[r2SCAN with a full core hole] glassy InGaZnO4, O atom (neighbours Ga at 1.89 Å (which has 4 O), Zn at 1.96 Å (4 O), Zn at 1.99 Å (4 O), Zn at 2.00 Å (4 O)), defect-free, quenched sample 6, 1 eV broadening, energy scale calibrated to ZnO's measured peak (remark: such values missed their lab check; a learned potential made the glass): oxygen K-edge XAS onset (0.25 Mb cross-section threshold) = 533.12 eV, center of mass of the O K-edge XAS spectrum between 528 and 548 eV = 538.73 eV, oxygen K-edge absorption peak energy (1st of 2 peaks) = 535.3 eV, photon energy of O K-edge absorption peak 2 of 2 = 543.8 eV
[r2SCAN with a full core hole] amorphous indium gallium zinc oxide with an atomic ratio of In:Ga:Zn = 1:1:2, O atom (neighbours Ga at 1.89 Å (which has 4 O), Zn at 1.97 Å (4 O), Zn at 2.01 Å (4 O), Zn at 2.04 Å (4 O); 2.21 Å from the defect) at an O vacancy (charge +2; the missing O was bonded to 2 Ga and 1 Zn; nearest metals Ga at 1.7 Å, Zn at 1.9 Å, Ga at 1.9 Å, Zn at 3.3 Å and In at 3.3 Å), 1 eV broadening, energy scale calibrated to ZnO's measured peak (remark: such values missed their lab check; a learned potential made the glass; the structure isn't a minimum in HSE06; includes a lasting rearrangement of the glass): oxygen K-edge XAS onset (0.25 Mb cross-section threshold) = 532.76 eV, center of mass of the O K-edge XAS spectrum between 528 and 548 eV = 538.58 eV, oxygen K-edge absorption peak energy (1st of 2 peaks) = 535.4 eV, photon energy of O K-edge absorption peak 2 of 2 = 546.1 eV
[LAK with a full core hole on r2SCAN geometries] amorphous indium gallium zinc oxide with an atomic ratio of In:Ga:Zn = 5:1:6, O atom (neighbours Zn at 2.00 Å (which has 4 O), In at 2.04 Å (4 O), Zn at 2.05 Å (4 O)), defect-free, quenched sample 4, 1 eV broadening, energy scale calibrated to ZnO's measured peak (remark: such values missed their lab check; a learned potential made the glass): oxygen K-edge XAS onset (0.25 Mb cross-section threshold) = 530.43 eV, center of mass of the O K-edge XAS spectrum between 528 and 548 eV = 538.21 eV, oxygen K-edge absorption peak energy (1st of 2 peaks) = 533.8 eV, photon energy of O K-edge absorption peak 2 of 2 = 544.9 eV
[r2SCAN with half a core hole] amorphous indium-zinc oxide (1:1 In:Zn), O atom (neighbours Zn at 1.93 Å (which has 4 O), Zn at 1.96 Å (4 O), Zn at 2.01 Å (4 O), In at 2.22 Å (6 O)), defect-free, quenched sample 3, 1 eV broadening, energy scale calibrated to ZnO's measured peak (remark: such values missed their lab check; a learned potential made the glass): oxygen K-edge XAS onset (0.25 Mb cross-section threshold) = 531.96 eV, center of mass of the O K-edge XAS spectrum between 528 and 548 eV = 538.68 eV, oxygen K-edge absorption peak energy (1st of 2 peaks) = 537.3 eV, photon energy of O K-edge absorption peak 2 of 2 = 545.2 eV
[LAK with a full core hole on r2SCAN geometries] amorphous indium gallium zinc oxide with an atomic ratio of In:Ga:Zn = 2:1:2, O atom (neighbours Zn at 1.97 Å (which has 4 O), In at 2.13 Å (6 O), Zn at 2.13 Å (4 O), In at 2.15 Å (5 O); 2.89 Å from the defect) at an O vacancy (charge +2; the missing O was bonded to 2 Ga and 1 Zn; nearest metals Zn at 2.1 Å, Ga at 2.3 Å, Ga at 2.8 Å, Zn at 3.1 Å and In at 3.1 Å), 1 eV broadening, energy scale calibrated to ZnO's measured peak (remark: such values missed their lab check; a learned potential made the glass): oxygen K-edge XAS onset (0.25 Mb cross-section threshold) = 531.63 eV, center of mass of the O K-edge XAS spectrum between 528 and 548 eV = 538.41 eV, oxygen K-edge absorption peak energy (1st of 2 peaks) = 533.9 eV, photon energy of O K-edge absorption peak 2 of 2 = 537.9 eV
[r2SCAN with a full core hole] amorphous indium gallium zinc oxide with an atomic ratio of In:Ga:Zn = 1:1:4, O atom (neighbours Ga at 1.90 Å (which has 4 O), Zn at 1.94 Å (4 O), Zn at 1.98 Å (3 O), Zn at 2.06 Å (4 O); 3.45 Å from the defect) at an O vacancy (charge 0; the missing O was bonded to 4 Zn; nearest metals Zn at 1.5 Å, Zn at 1.8 Å, Zn at 1.9 Å, Zn at 2.8 Å and Zn at 3.3 Å), 1 eV broadening, energy scale calibrated to ZnO's measured peak (remark: such values missed their lab check; a learned potential made the glass): oxygen K-edge XAS onset (0.25 Mb cross-section threshold) = 532.37 eV, center of mass of the O K-edge XAS spectrum between 528 and 548 eV = 538.65 eV, oxygen K-edge absorption peak energy (1st of 2 peaks) = 537.3 eV, photon energy of O K-edge absorption peak 2 of 2 = 543.1 eV
[r2SCAN with a full core hole] amorphous indium-gallium oxide (1:1 In:Ga), O atom (neighbours Ga at 1.90 Å (which has 5 O), Ga at 2.01 Å (5 O), Ga at 2.07 Å (5 O), In at 2.26 Å (6 O)), defect-free, quenched sample 1, 1 eV broadening, energy scale calibrated to ZnO's measured peak (remark: such values missed their lab check; a learned potential made the glass): oxygen K-edge XAS onset (0.25 Mb cross-section threshold) = 532.47 eV, center of mass of the O K-edge XAS spectrum between 528 and 548 eV = 538.90 eV, oxygen K-edge absorption peak energy (1st of 5 peaks) = 534.5 eV, photon energy of O K-edge absorption peak 2 of 5 = 536.5 eV, O K-edge XANES peak position (peak 3 of 5) = 538.9 eV, O K-edge NEXAFS peak position (4th of 5) = 540.7 eV
[LAK with a full core hole on r2SCAN geometries] amorphous indium gallium zinc oxide with an atomic ratio of In:Ga:Zn = 2:1:1, O atom (of a hydroxyl; neighbours Ga at 1.87 Å (which has 4 O), Ga at 1.94 Å (6 O); H at 1.007 Å; 1.01 Å from the defect) at interstitial H (charge +1; as a hydroxyl; nearest metals Ga at 2.3 Å, In at 2.4 Å, Ga at 2.5 Å, Ga at 2.8 Å and In at 3.0 Å), 1 eV broadening, energy scale calibrated to ZnO's measured peak (remark: such values missed their lab check; a learned potential made the glass): oxygen K-edge XAS onset (0.25 Mb cross-section threshold) = 534.36 eV, center of mass of the O K-edge XAS spectrum between 528 and 548 eV = 540.15 eV, oxygen K-edge absorption peak energy (1st of 2 peaks) = 537.8 eV, photon energy of O K-edge absorption peak 2 of 2 = 539.6 eV
[r2SCAN with a full core hole] amorphous indium-gallium oxide (3:1 In:Ga), O atom (neighbours Ga at 1.91 Å (which has 4 O), In at 2.18 Å (5 O), In at 2.29 Å (6 O), In at 2.36 Å (6 O); 3.76 Å from the defect) at an O vacancy (charge +2; the missing O was bonded to 2 In and 2 Ga; nearest metals In at 2.2 Å, Ga at 2.4 Å, In at 2.5 Å, Ga at 2.6 Å and Ga at 3.4 Å), 1 eV broadening, energy scale calibrated to ZnO's measured peak (remark: such values missed their lab check; a learned potential made the glass; includes a lasting rearrangement of the glass): oxygen K-edge XAS onset (0.25 Mb cross-section threshold) = 532.10 eV, center of mass of the O K-edge XAS spectrum between 528 and 548 eV = 538.12 eV, oxygen K-edge absorption peak energy (1st of 3 peaks) = 534.1 eV, photon energy of O K-edge absorption peak 2 of 3 = 536.9 eV, O K-edge XANES peak position (peak 3 of 3) = 540.6 eV
[LAK with a full core hole on r2SCAN geometries] amorphous indium gallium zinc oxide with an atomic ratio of In:Ga:Zn = 1:3:6, O atom (neighbours Zn at 1.90 Å (which has 5 O), Zn at 1.91 Å (4 O), Zn at 1.97 Å (4 O), Zn at 2.02 Å (4 O)), defect-free, quenched sample 4, rearranged to a lower form, 1 eV broadening, energy scale calibrated to ZnO's measured peak (remark: such values missed their lab check; a learned potential made the glass): oxygen K-edge XAS onset (0.25 Mb cross-section threshold) = 532.20 eV, center of mass of the O K-edge XAS spectrum between 528 and 548 eV = 538.81 eV, oxygen K-edge absorption peak energy (1st of 4 peaks) = 534.1 eV, photon energy of O K-edge absorption peak 2 of 4 = 536.5 eV, O K-edge XANES peak position (peak 3 of 4) = 538.5 eV, O K-edge NEXAFS peak position (4th of 4) = 546.3 eV
[LAK with a full core hole on r2SCAN geometries] glassy Ga2O3, O atom (neighbours Ga at 1.83 Å (which has 4 O), Ga at 1.90 Å (5 O), Ga at 1.99 Å (5 O)), defect-free, quenched sample 2, 1 eV broadening, energy scale calibrated to ZnO's measured peak (remark: such values missed their lab check; a learned potential made the glass): oxygen K-edge XAS onset (0.25 Mb cross-section threshold) = 532.57 eV, center of mass of the O K-edge XAS spectrum between 528 and 548 eV = 538.92 eV, oxygen K-edge absorption peak energy (1st of 2 peaks) = 534.3 eV, photon energy of O K-edge absorption peak 2 of 2 = 540.1 eV
[r2SCAN with half a core hole] amorphous indium-zinc oxide (1:3 In:Zn), O atom (neighbours Zn at 1.93 Å (which has 4 O), Zn at 1.94 Å (4 O), Zn at 1.97 Å (4 O), Zn at 1.97 Å (4 O); 2.82 Å from the defect) at an O vacancy (charge 0; the missing O was bonded to 1 In and 3 Zn; nearest metals Zn at 1.7 Å, In at 1.9 Å, Zn at 2.1 Å, Zn at 2.4 Å and Zn at 3.2 Å), 1 eV broadening, energy scale calibrated to ZnO's measured peak (remark: such values missed their lab check; a learned potential made the glass; it may ionize in a larger cell): oxygen K-edge XAS onset (0.25 Mb cross-section threshold) = 532.31 eV, center of mass of the O K-edge XAS spectrum between 528 and 548 eV = 539.10 eV, oxygen K-edge absorption peak energy (1st of 3 peaks) = 534.5 eV, photon energy of O K-edge absorption peak 2 of 3 = 537.3 eV, O K-edge XANES peak position (peak 3 of 3) = 543.1 eV
[r2SCAN with a full core hole] glassy In2O3, O atom (neighbours In at 2.08 Å (which has 5 O), In at 2.18 Å (6 O), In at 2.20 Å (5 O)), defect-free, quenched sample 1, 1 eV broadening, energy scale calibrated to ZnO's measured peak (remark: such values missed their lab check; a learned potential made the glass): oxygen K-edge XAS onset (0.25 Mb cross-section threshold) = 531.30 eV, center of mass of the O K-edge XAS spectrum between 528 and 548 eV = 538.12 eV, oxygen K-edge absorption peak energy (1st of 2 peaks) = 533.1 eV, photon energy of O K-edge absorption peak 2 of 2 = 538.5 eV